Q: What does r²SCAN+SOC give for HfVPt2 (Imma, No. 74) (remark: doubtful: the cell and its end members may not have kept one structure)?
A: The formation energy referenced to the P4/nmm phases of HfPt and VPt is 67.12 meV/atom.